Calculated properties

We ran DFT-PBEsol on Heusler Pd2ScAl (Fm-3m) (remark: not checked against measurements; the lattice has imaginary phonons at 295 K in one or more functionals) and found that its total Fermi surface area, summed over both spins is 31.8 Å⁻², its Fermi velocity averaged over the Fermi surface is 6.57 ×10⁵ m/s and its DOS at EF is 0.486 states/(eV atom).

We ran LAK on CsCl-type AlNi (remark: not checked against measurements) and found that its total Fermi surface area, summed over both spins is 41.9 Å⁻², its Fermi velocity averaged over the Fermi surface is 7.59 ×10⁵ m/s and its DOS at EF is 0.413 states/(eV atom).

We ran r2SCAN with spin–orbit coupling on Cu2TiAl (Fm-3m) (remark: not checked against measurements) and found that its total Fermi surface area, summed over both spins is 26.6 Å⁻², its Fermi velocity averaged over the Fermi surface is 5.52 ×10⁵ m/s and its DOS at EF is 0.402 states/(eV atom).

When fluorite-type Ga2Au is calculated with r2SCAN with spin–orbit coupling (remark: not checked against measurements), the total Fermi surface area, summed over both spins is 27.2 Å⁻², the Fermi velocity averaged over the Fermi surface is 12.2 ×10⁵ m/s and the DOS at EF is 0.282 states/(eV atom).

When η2-AlCu is calculated with TASK (remark: not checked against measurements), the total Fermi surface area, summed over both spins is 24.5 Å⁻², the Fermi velocity averaged over the Fermi surface is 12.1 ×10⁵ m/s and the DOS at EF is 0.180 states/(eV atom).

We ran DFT-PBEsol on 4H-Ag (P63/mmc) (remark: not checked against measurements) and found that its total Fermi surface area, summed over both spins is 36.0 Å⁻², its Fermi velocity averaged over the Fermi surface is 14.0 ×10⁵ m/s and its DOS at EF is 0.271 states/(eV atom).

When D03 AlCu3 is calculated with DFT-HSE06 (remark: not checked against measurements; the lattice has imaginary phonons at 295 K in one or more functionals), the total Fermi surface area, summed over both spins is 43.0 Å⁻², the Fermi velocity averaged over the Fermi surface is 15.1 ×10⁵ m/s and the DOS at EF is 0.215 states/(eV atom).

We ran r2SCAN with spin–orbit coupling on TiRh3 (Pm-3m) (remark: not checked against measurements) and found that its total Fermi surface area, summed over both spins is 42.8 Å⁻², its Fermi velocity averaged over the Fermi surface is 5.46 ×10⁵ m/s and its DOS at EF is 0.826 states/(eV atom).

We ran r2SCAN with spin–orbit coupling on δ′-Al3Li (Pm-3m) (remark: not checked against measurements) and found that its total Fermi surface area, summed over both spins is 37.5 Å⁻², its Fermi velocity averaged over the Fermi surface is 13.0 ×10⁵ m/s and its DOS at EF is 0.299 states/(eV atom).

We ran DFT-PBEsol on D023 ZrAl3 (D0_23 structure) (remark: not checked against measurements) and found that its total Fermi surface area, summed over both spins is 16.1 Å⁻², its Fermi velocity averaged over the Fermi surface is 7.33 ×10⁵ m/s and its DOS at EF is 0.255 states/(eV atom).

We ran DFT-HSE06 on Heusler AlHfNi2 (Fm-3m) (remark: not checked against measurements; this method has a lower state, which isn't used) and found that its total Fermi surface area, summed over both spins is 30.5 Å⁻², its Fermi velocity averaged over the Fermi surface is 5.38 ×10⁵ m/s and its DOS at EF is 0.514 states/(eV atom).

When CrB-type YSi (Cmcm) is calculated with DFT-HSE06 (remark: not checked against measurements), the total Fermi surface area, summed over both spins is 17.3 Å⁻², the Fermi velocity averaged over the Fermi surface is 5.99 ×10⁵ m/s and the DOS at EF is 0.409 states/(eV atom).

When tetragonal Ni2ScSi2 (I4/mmm) is calculated with RPBE (remark: not checked against measurements), the total Fermi surface area, summed over both spins is 32.5 Å⁻², the Fermi velocity averaged over the Fermi surface is 4.53 ×10⁵ m/s and the DOS at EF is 0.731 states/(eV atom).

When rock-salt ZrN (Fm-3m) is calculated with DFT-HSE06 (remark: not checked against measurements), the total Fermi surface area, summed over both spins is 45.4 Å⁻², the Fermi velocity averaged over the Fermi surface is 12.2 ×10⁵ m/s and the DOS at EF is 0.287 states/(eV atom).

We ran r2SCAN with spin–orbit coupling on SnP (I4mm) (remark: not checked against measurements) and found that its total Fermi surface area, summed over both spins is 24.2 Å⁻², its Fermi velocity averaged over the Fermi surface is 14.1 ×10⁵ m/s and its DOS at EF is 0.245 states/(eV atom).

We ran r2SCAN with spin–orbit coupling on Li2AuGa (F-43m) (remark: not checked against measurements) and found that its total Fermi surface area, summed over both spins is 33.4 Å⁻², its Fermi velocity averaged over the Fermi surface is 11.0 ×10⁵ m/s and its DOS at EF is 0.285 states/(eV atom).

We ran RPBE on hexagonal LiB (P63/mmc) (remark: not checked against measurements; the lattice has imaginary phonons at 295 K in one or more functionals) and found that its total Fermi surface area, summed over both spins is 17.0 Å⁻², its Fermi velocity averaged over the Fermi surface is 7.98 ×10⁵ m/s and its DOS at EF is 0.191 states/(eV atom).

When hexagonal MoP is calculated with LAK (remark: not checked against measurements), the total Fermi surface area, summed over both spins is 26.3 Å⁻², the Fermi velocity averaged over the Fermi surface is 7.13 ×10⁵ m/s and the DOS at EF is 0.357 states/(eV atom).

When tetragonal CaAl4 (I4/mmm) is calculated with LAK (remark: not checked against measurements), the total Fermi surface area, summed over both spins is 15.5 Å⁻², the Fermi velocity averaged over the Fermi surface is 8.55 ×10⁵ m/s and the DOS at EF is 0.269 states/(eV atom).

When hexagonal RuHfP (P-62m) is calculated with DFT-PBEsol (remark: not checked against measurements; the lattice has imaginary phonons at 295 K in one or more functionals), the total Fermi surface area, summed over both spins is 19.7 Å⁻², the Fermi velocity averaged over the Fermi surface is 2.94 ×10⁵ m/s and the DOS at EF is 0.750 states/(eV atom).

We ran RPBE on alpha-ThSi2-type LaSi2 (I41/amd) (remark: not checked against measurements) and found that its total Fermi surface area, summed over both spins is 22.7 Å⁻², its Fermi velocity averaged over the Fermi surface is 6.65 ×10⁵ m/s and its DOS at EF is 0.533 states/(eV atom).

When Li2AgAl (F-43m) is calculated with DFT-HSE06 (remark: not checked against measurements), the total Fermi surface area, summed over both spins is 34.5 Å⁻², the Fermi velocity averaged over the Fermi surface is 12.1 ×10⁵ m/s and the DOS at EF is 0.281 states/(eV atom).

When B2 CuPd is calculated with DFT-r2SCAN (remark: not checked against measurements), the total Fermi surface area, summed over both spins is 31.2 Å⁻², the Fermi velocity averaged over the Fermi surface is 7.25 ×10⁵ m/s and the DOS at EF is 0.616 states/(eV atom).

When tetragonal Cu2YSi2 (I4/mmm) is calculated with TASK (remark: not checked against measurements), the total Fermi surface area, summed over both spins is 18.4 Å⁻², the Fermi velocity averaged over the Fermi surface is 8.80 ×10⁵ m/s and the DOS at EF is 0.218 states/(eV atom).

We ran RPBE on θ-Al2Cu (I4/mcm) (remark: not checked against measurements) and found that its total Fermi surface area, summed over both spins is 40.3 Å⁻², its Fermi velocity averaged over the Fermi surface is 12.0 ×10⁵ m/s and its DOS at EF is 0.338 states/(eV atom).

When orthorhombic ZrSi2 (Cmcm) is calculated with DFT-r2SCAN (remark: not checked against measurements), the total Fermi surface area, summed over both spins is 12.7 Å⁻², the Fermi velocity averaged over the Fermi surface is 6.86 ×10⁵ m/s and the DOS at EF is 0.206 states/(eV atom).

We ran DFT-HSE06 on Cu3Ti-type SnCu3 (cell chosen so that a < b) (remark: not checked against measurements) and found that its total Fermi surface area, summed over both spins is 30.7 Å⁻², its Fermi velocity averaged over the Fermi surface is 13.0 ×10⁵ m/s and its DOS at EF is 0.211 states/(eV atom).

We ran LAK on L21 AlZrNi2 (remark: not checked against measurements; the lattice has imaginary phonons at 295 K in one or more functionals) and found that its total Fermi surface area, summed over both spins is 31.4 Å⁻², its Fermi velocity averaged over the Fermi surface is 3.77 ×10⁵ m/s and its DOS at EF is 0.785 states/(eV atom).

When MgCu4In (F-43m) is calculated with DFT-HSE06 (remark: not checked against measurements), the total Fermi surface area, summed over both spins is 38.5 Å⁻², the Fermi velocity averaged over the Fermi surface is 10.3 ×10⁵ m/s and the DOS at EF is 0.381 states/(eV atom).

We ran TASK on Heusler AlVNi2 (remark: not checked against measurements; the lattice has imaginary phonons at 295 K in one or more functionals) and found that its total Fermi surface area, summed over both spins is 27.3 Å⁻², its Fermi velocity averaged over the Fermi surface is 3.01 ×10⁵ m/s and its DOS at EF is 0.699 states/(eV atom).

We ran TASK on MnP-type IrSi (Pnma) (remark: not checked against measurements; the lattice has imaginary phonons at 295 K in one or more functionals) and found that its total Fermi surface area, summed over both spins is 18.1 Å⁻², its Fermi velocity averaged over the Fermi surface is 5.54 ×10⁵ m/s and its DOS at EF is 0.301 states/(eV atom).

We ran TASK on CuBe (Pm-3m) (remark: not checked against measurements) and found that its total Fermi surface area, summed over both spins is 48.2 Å⁻², its Fermi velocity averaged over the Fermi surface is 13.3 ×10⁵ m/s and its DOS at EF is 0.216 states/(eV atom).